We ran r²SCAN on a Si_3≡Si• defect near the interface of the HfO2/SiO2/Si(001) stack (0.6 Å into the silicon from its upper (001) interface with SiO2 (interface 1)) (remark: one site in one model; the same calculation in HSE06 failed its lab check) and found that its thermodynamic transition level ε(0/-1) relative to the Si valence band maximum is 0.57 eV.
We ran r²SCAN on interstitial H near the interface of SiO2 on Si(001) (model 2) (0.1 Å into the Si from interface 2, bonded to 2 Si at charge +1, bonded to 1 Si at charge -1) (remark: one site in one model; one charge is only metastable; the same calculation in HSE06 missed its lab check) and found that its thermodynamic transition level ε(0/-1) relative to the Si valence band maximum is 0.91 eV.